DFT results

| compound | case | functional | remark | initial-state contribution to the Hf 4f7/2 core-level shift relative to the substrate peak [eV] |
|---|---|---|---|---|
| bare monoclinic-phase HfO2 (-111) substrate | surface Hf atom (bonded to 6 O, and to O of the adsorbate; 0.9 Å below the adsorbate-free surface's top heavy atom; one of 2 alike) beside intact adsorbed CoCp(CO)2, adsorbate coverage of 0.76 per nm² | r2SCAN ΔSCF on r2SCAN+rVV10 geometries | its lab check passed, but had no case like this; less sure for a transition metal in a compound | 0.01 |